Calculated properties

Ni(111) slab was studied in RPBE, where its Ni d-band center relative to E_F, topmost layer equals -1.41 eV.